DFT results

We ran r²SCAN on a Li dopant on a Ga site (LiGa) in wurtzite GaN and found that its shortest Li–N separation, defect charge -1 is 1.96 Å, its displacement of Li from the lattice site in charge state -1 is 0.16 Å, its shortest Li–N separation, defect charge -2 is 1.99 Å and its displacement of Li from the lattice site in charge state -2 is 0.01 Å.